{"formula": "FeN", "case": "(110) film, about 9 Å thick, with Al for the outermost Fe", "xc": "revPBE", "density of states within about 0.2 eV of the Fermi level [states/eV per atom]": 0.398}